Computed values

[r2SCAN] monoclinic Ag2 Ba3 Pd7 (C2/m), In replacing Ag, 1-in-6 replacement: average DOS within approximately ±0.4 eV of the Fermi level = 0.287 states/eV per atom
[SevenNet-l3i5 (machine-learned potential)] monoclinic Co1 Cu3 Ni4 (P2/m), neutral vacancy on the Ni sublattice (next to 4 Co, 2 Cu and 6 Ni), 32 atoms per supercell, pure elements as reference: energy of formation = 1.46 eV
[GFN1-xTB (tight binding)] wurtzite indium phosphide (P6₃mc): Hill shear modulus = 24.76 GPa, polycrystalline Young's modulus (Hill) = 66.22 GPa, second-order elastic constant C11 = 101.7 GPa, second-order elastic constant C12 = 53.85 GPa, second-order elastic constant C13 = 43.28 GPa, second-order elastic constant C33 = 126.9 GPa [measured: InP (F-43m): shear modulus 33 GPa, Young's modulus 86 GPa]
[MS2] tetragonal H1 K1 Rb2 Te1 (P4/mmm): theoretical widest band gap in the vicinity of the Fermi level = 2.840 eV, theoretical E_LUMO − E_HOMO = 2.840 eV
[N12] monoclinic As1 In2 P1 (Cm), neutral vacancy on the In sublattice (site 2 of 8), 32 atoms per supercell, pure elements as reference (remark: doubtful: it includes the strain energy of another functional's geometry): energy of formation = 4.22 eV
[PBEsol] Ga2MnWO8 (Cmmm), (010) surface, 10.0 Å film: IP = 6.74 eV
[PBEsol] monoclinic Co4 Ga1 Y4 (C2/m): average volume per atom = 18.3 A^3/atom
[PBEsol] Be3ZnTe3S (R3m): E_form = -0.45 eV per atom
[vdW-DF-C09] BaPd2Al3 (P6/mmm): average DOS within approximately ±0.4 eV of the Fermi level = 0.609 states/eV per atom
[SCAN+rVV10] trigonal Bi1 In2 Ni1 Pd1 (P3m1), neutral Ni self-interstitial, 30 atoms per supercell, pure elements as reference (remark: doubtful: it includes the strain energy of another functional's geometry): energy of formation = 0.74 eV
[PBEsol+DMFT] rhombohedral Fe6 Ga1 Ir1 (R3̄m), neutral vacancy on the Ir sublattice, simulation box of 32 atoms: largest screened d-shell local moment in the paramagnetic phase = 2.338 μB, instantaneous d-shell moment (maximum over sites) = 2.655 μB
[HSE06] cubic Mg2 O1 Sc6 (Fm3̄m), Li replacing Mg, 1-in-8 replacement (remark: doubtful: it includes the strain energy of another functional's geometry): substitutional energy = 0.82 eV
[r2SCAN] tetragonal Bi1 Ga1 Pt2 Zr2 (I4̄2d), Ge replacing Ga, 1-in-4 replacement: lattice parameter a = 6.362 Å, c-axis lattice parameter = 12.67 Å, average distance from the impurity site to the 4 nearest atoms = 2.676 Å, lattice volume change on a per-atom basis = 0.064 %
[r2SCAN] orthorhombic Cu4 Ga3 La2 Sn1 (C222), Au replacing Ga (5-fold site), 1-in-9 replacement (remark: doubtful: it includes the strain energy of another functional's geometry): substitutional energy = 0.14 eV
[EAM (force field)] rhombohedral Cu3 Ni3 Ti2 (R32): average volume per atom = 13.2 A^3/atom
[PBEsol] MgZn3Se3Te (P3m1): E_form = -0.71 eV per atom